Calculated properties

Q: What does r²SCAN give for orthorhombic lithium ytterbium gold oxide (LiYb4AuO8) [Cmmm, orthorhombic]?
A: The separation of the two highest valence bands in the VBM spin channel is 0.00 eV.

Task: estimate the r2SCAN+rVV10 result for monoclinic cesium thallium copper chloride (CsTlCuCl4) [P21/m, monoclinic].
Answer: separation of the two highest valence bands in the VBM spin channel 0.00 eV

Task: estimate the r²SCAN result for orthorhombic barium strontium neptunium oxide (BaSrNp2O6) [Cmmm, orthorhombic].
Answer: separation of the two highest valence bands in the VBM spin channel 0.07 eV

Q: What does r2SCAN+U give for triclinic F5O7V4 [P1, triclinic]?
A: The separation of the two highest valence bands in the VBM spin channel is 1.20 eV.

Q: What does r²SCAN give for orthorhombic magnesium chromium nitride (Mg3CrN3) [Cmcm, orthorhombic]?
A: The separation of the two highest valence bands in the VBM spin channel is 0.02 eV.

Task: estimate the r²SCAN result for Pb2ReO5 [P2/c].
Answer: separation of the two highest valence bands in the VBM spin channel 0.00 eV

Q: What does r2SCAN+rVV10 give for monoclinic technetium bromide (TcBr4) [P2/c, monoclinic]?
A: The separation of the two highest valence bands in the VBM spin channel is 0.00 eV.

Task: estimate the r²SCAN result for monoclinic lanthanum rhenium oxide (La5Re2O12) [C2/m, monoclinic].
Answer: separation of the two highest valence bands in the VBM spin channel 0.03 eV

Task: estimate the r2SCAN+U result for orthorhombic lithium cerium cobalt fluoride (Li2CeCoF8) [Cmmm, orthorhombic].
Answer: separation of the two highest valence bands in the VBM spin channel 0.34 eV and energy separation between the spin-up and spin-down valence-band maxima 0.67 eV

Q: What does r2SCAN+U give for rhombohedral cesium manganese zirconium oxide (Cs2MnZr3O8) [R3m, rhombohedral]?
A: The separation of the two highest valence bands in the VBM spin channel is 0.05 eV.

Q: What does r2SCAN+U give for WO2F [Pc]?
A: The separation of the two highest valence bands in the VBM spin channel is 0.00 eV.

Q: What does r²SCAN give for LiCuRhF6 [C2/c]?
A: The separation of the two highest valence bands in the VBM spin channel is 0.19 eV.

Q: What does r2SCAN+rVV10 give for monoclinic potassium tin vanadium telluride (KSnVTe4) [Pm, monoclinic]?
A: The separation of the two highest valence bands in the VBM spin channel is 0.14 eV.

Task: estimate the r²SCAN result for tetragonal strontium magnesium ruthenium oxide (Sr10MgRu4O20) [I4/m, tetragonal].
Answer: separation of the two highest valence bands in the VBM spin channel 0.55 eV

Task: estimate the r2SCAN+U result for orthorhombic manganese gallium fluoride (MnGaF5) [Immm, orthorhombic].
Answer: separation of the two highest valence bands in the VBM spin channel 0.87 eV

Task: estimate the r2SCAN+U result for triclinic manganese iron vanadium oxide (Mn3Fe4V6O24) [P-1, triclinic].
Answer: separation of the two highest valence bands in the VBM spin channel 0.02 eV

Q: What does r²SCAN give for Na2Cu2PaSe4 [C2/m]?
A: The separation of the two highest valence bands in the VBM spin channel is 0.51 eV.

Q: What does r²SCAN give for MgMn5Se6 [C2/m]?
A: The separation of the two highest valence bands in the VBM spin channel is 0.00 eV.

Task: estimate the r2SCAN+rVV10 result for monoclinic CuO6Se2Tl2 [C2/m, monoclinic].
Answer: separation of the two highest valence bands in the VBM spin channel 0.36 eV

Q: What does r2SCAN+U give for Cs4Co3F10 [P-1]?
A: The separation of the two highest valence bands in the VBM spin channel is 0.02 eV and the energy separation between the spin-up and spin-down valence-band maxima is 0.02 eV.

Task: estimate the r2SCAN+rVV10 result for monoclinic barium gallium protactinium bromide (BaGa2PaBr8) [P2/m, monoclinic].
Answer: separation of the two highest valence bands in the VBM spin channel 1.01 eV and energy separation between the spin-up and spin-down valence-band maxima 0.99 eV

Task: estimate the r2SCAN+U result for trigonal lithium calcium cerium chloride (LiCaCeCl6) [P-31c, trigonal].
Answer: separation of the two highest valence bands in the VBM spin channel 0.00 eV and energy separation between the spin-up and spin-down valence-band maxima 1.89 eV

Task: estimate the r²SCAN result for double perovskite IrNaNd2O6.
Answer: separation of the two highest valence bands in the VBM spin channel 0.00 eV

Task: estimate the r2SCAN+U result for monoclinic CoO6SbSr2 [P21/c, monoclinic].
Answer: separation of the two highest valence bands in the VBM spin channel 0.04 eV